Computed values

We ran ωB97M-V with measured sublimation enthalpies on the reaction Co(CO)3(NO)(g) → Co(s) + 3 CO(g) + NO(g) (remark: this method missed its lab check) and found that its heat of reaction at 298 K (ΔH) is 0.49 eV.

When the reaction PtF6(g) + Al(CH3)3(g) → Pt(s) + AlF3(g) + 3 CH3F(g) is calculated with ωB97M(2) with measured sublimation enthalpies (remark: the same calculation in ωB97M-V missed its lab check), the heat of reaction at 298 K (ΔH) is -12.88 eV.

We ran ωB97M-V with measured sublimation enthalpies on the reaction Ni(Me-amd)2(g) → Ni(s) + CH3NC(CH3)NCH2(g) + CH3CHNCH3(g) + HCN(g) + H2(g) (Me-amd: N,N'-dimethylacetamidinate) (remark: this method missed its lab check) and found that its heat of reaction at 298 K (ΔH) is 1.62 eV.